| Crystal | Space group | Functional | Remark | Formation energy from the elements [eV per atom] |
|---|---|---|---|---|
| RuMoN₂ | R3̄m, no. 166 | PET-OMat-S (machine-learned potential) | - | 0.27 |
| Hf₃W₃Zn₄ | Amm2, no. 38 | PET-OMAD-S (machine-learned potential) | - | 0.11 |
| HfPbGeSiO8 | P2 | MACE-MPA-0 (machine-learned potential) | - | -2.17 |
| TiMoN₂ | P3̄m1, no. 164 | revPBE | - | -1.03 |
| Pb₂SnTiO₆ | P4mm, no. 99 | r²SCAN | doubtful: it includes the strain energy of another functional's geometry | -2.05 |
| OsFe₃B₈ | Amm2, no. 38 | SevenNet-l3i5 (machine-learned potential) | - | -0.23 |
| PtPdSi | F-43m | GGA-PBEsol | - | -0.72 |
| HfSi5N8 | I-4 | r²SCAN | doubtful: it includes the strain energy of another functional's geometry | -1.15 |